Computed values

Li$_2$CdPbO$_4$ (No. 74), Imma ordered phase, 62% dissimilar pairs | PBEsol | density of states within about 0.4 eV of the Fermi energy: 0.369 states/eV per atom | E − E(P2/m ordering): 97.06 meV per atom
Cr$_5$NiTe$_8$ (No. 10) | SOGGA11 | density of states within about 0.4 eV of the Fermi energy: 0.534 states/eV per atom | near-E$_F$ spin polarization: 36.86 % | largest atomic spin magnetic moment: 2.886 Bohr magnetons
Fe$_3$Pt$_2$Pd (No. 123), parallel spins | WC | density of states within about 0.4 eV of the Fermi energy: 0.728 states/eV per atom | near-E$_F$ spin polarization: -41.28 % | largest atomic spin magnetic moment: 2.944 Bohr magnetons
LaCu$_3$O$_4$ (No. 223) | PBEsol+D3(BJ)+U | density of states within about 0.4 eV of the Fermi energy: 0.380 states/eV per atom
NbInF$_3$ (No. 221), keeping the VInF$_3$ lattice | LDA (remark: doubtful: a missing or small moment may come from starting with too little spin, or none) | density of states within about 0.4 eV of the Fermi energy: 0.903 states/eV per atom
CoCu4Al7 (Cmm2), at 8 GPa | PBEsol | density of states within about 0.4 eV of the Fermi energy: 0.387 states/eV per atom
Cr$_3$C (No. 62) | HSE06 | density of states within about 0.4 eV of the Fermi energy: 0.434 states/eV per atom
MoIr$_3$ (No. 63) | LDA | density of states within about 0.4 eV of the Fermi energy: 0.623 states/eV per atom
Ti2TaMoC3 (P-1) | HSE06 | density of states within about 0.4 eV of the Fermi energy: 0.324 states/eV per atom
Zr$_2$TiPd$_2$Si$_3$ (No. 36) | AM05 | density of states within about 0.4 eV of the Fermi energy: 0.513 states/eV per atom
VCu2 (Immm) | r2SCAN (remark: doubtful) | density of states within about 0.4 eV of the Fermi energy: 0.772 states/eV per atom
Sc$_3$UCo$_6$Ge$_2$ (No. 156) | r2SCAN | density of states within about 0.4 eV of the Fermi energy: 0.976 states/eV per atom
Mg2NiSe4 (Imma) | LDA | density of states within about 0.4 eV of the Fermi energy: 0.483 states/eV per atom
Pt$_3$Ni$_5$Ge$_3$Si$_5$ (No. 8), at a pressure of 9 GPa | r2SCAN | density of states within about 0.4 eV of the Fermi energy: 0.282 states/eV per atom
BaZnGa2Ge (F222), I-4m2 order | OFR2 | density of states within about 0.4 eV of the Fermi energy: 0.319 states/eV per atom
Ba$_4$Hf$_3$TiO$_{11}$ (No. 99) | r²SCAN+rVV10 | density of states within about 0.4 eV of the Fermi energy: 0.234 states/eV per atom
ordered Cs$_{0.5}$Rb$_{0.5}$AgBr$_3$ (No. 123), P4/mmm ordered phase, 33% dissimilar pairs | optB88-vdW | density of states within about 0.4 eV of the Fermi energy: 0.302 states/eV per atom
Sb$_4$Se$_3$ (No. 166) | MS0 | density of states within about 0.4 eV of the Fermi energy: 0.117 states/eV per atom
W$_6$Si$_3$C$_2$N (No. 3) | SCAN | density of states within about 0.4 eV of the Fermi energy: 0.434 states/eV per atom
ordered Hf$_{0.5}$Ti$_{0.5}$ZrO (No. 1) | HSE03 | density of states within about 0.4 eV of the Fermi energy: 0.273 states/eV per atom
Au$_3$InSb$_2$ (No. 63), -1% [100] uniaxial strain | WC | density of states within about 0.4 eV of the Fermi energy: 0.378 states/eV per atom
NbW$_3$Se$_7$Te (No. 156) | rVV10 | density of states within about 0.4 eV of the Fermi energy: 0.289 states/eV per atom | Hill-averaged shear modulus G$_H$: 25.14 GPa | E$_{Hill}$: 63.98 GPa | elastic modulus C$_{11}$: 130.0 GPa | elastic modulus C$_{12}$: 46.00 GPa | elastic modulus C$_{13}$: 15.33 GPa
Pt7Ni2 (P-31m), spins ferromagnetic | LDA | density of states within about 0.4 eV of the Fermi energy: 1.537 states/eV per atom | near-E$_F$ spin polarization: -22.17 % | largest atomic spin magnetic moment: 0.720 Bohr magnetons
ZrTaNbWS$_8$ (No. 8) | rev-vdW-DF2 | density of states within about 0.4 eV of the Fermi energy: 0.525 states/eV per atom
Ti$_3$Pd$_4$Si$_4$ (No. 71) | r²SCAN+SOC (remark: doubtful: the average over energy may be far from the value at the Fermi level itself, and can even change the other way) | density of states within about 0.4 eV of the Fermi energy: 0.524 states/eV per atom
ScRhSi (No. 62) | r2SCAN | density of states within about 0.4 eV of the Fermi energy: 0.419 states/eV per atom
Zn$_2$V$_3$MnO$_8$ (No. 166), biaxial ε$_∥$ = +1.5%, (0001) plane | PBEsol | density of states within about 0.4 eV of the Fermi energy: 0.627 states/eV per atom | near-E$_F$ spin polarization: 74.12 % | largest atomic spin magnetic moment: 3.832 Bohr magnetons | ΔE vs. the undeformed cell: 3.743 meV per atom | average in-plane normal stress (+ tensile, − compressive): 3.792 GPa
InGa$_6$Sb$_5$As$_2$ (No. 160), biaxial ε$_∥$ = +1.5%, (0001) plane | r2SCAN | density of states within about 0.4 eV of the Fermi energy: 0.049 states/eV per atom | ΔE vs. the undeformed cell: 4.617 meV per atom | average in-plane normal stress (+ tensile, − compressive): 1.784 GPa
HgVS$_2$ (No. 26), NSP calculation | r²SCAN+D3(BJ) | density of states within about 0.4 eV of the Fermi energy: 0.584 states/eV per atom
orthorhombic Cu2ZnGeS4 (Ama2), biaxial ε_∥ = +1.5%, (100) plane | LDA | density of states within about 0.4 eV of the Fermi energy: 0.313 states/eV per atom
LiNbIrAl (No. 111) | PBEsol | density of states within about 0.4 eV of the Fermi energy: 0.255 states/eV per atom | Hill-averaged shear modulus G$_H$: 87.12 GPa | E$_{Hill}$: 223.0 GPa | highest Gamma-point phonon wavenumber of the calculated cell: 474.7 cm-1 | E − E(F-43m ordering): 130.8 meV per atom | VRH Poisson's ratio: 0.280
Al2IrCrO8 (Cmmm) | PBEsol | density of states within about 0.4 eV of the Fermi energy: 0.445 states/eV per atom | near-E$_F$ spin polarization: 22.92 % | largest atomic spin magnetic moment: 1.535 Bohr magnetons